{"formula": "fluorinated wurtzite ZnO(0001) (5.6 bridging F/nm²) after adsorption of 0.9 HF/nm²", "case": "lateral cell area of 1.08 nm²", "xc": "r2SCAN+rVV10", "remark": "a rebuilt layer, which a real surface needn't reach; from a provisional projection; the polar slab has an unscreened field", "average ICOHP per intact O–Zn backbond prior to modification, for raised surface O coordinated to 1 added H [eV]": -2.05, "average ICOHP of the intact O–Zn back bonds after modification for a lifted surface O atom bonded to 1 added H [eV]": -1.73}